Computed values

- CF3 adsorbed on Si(100)-(2×1), with one OH and one H on each dimer, and every OH on the same side of the row, coverage 0.85 per nm², intact: r²SCAN+rVV10 (remark: at best metastable, as a reacted form is lower in r2SCAN+rVV10; a bond of the surface opens) vacuum level shift upon adsorption 0.21 eV, unsigned net spin moment of the adsorbate by Hirshfeld population analysis 0.05 μ_B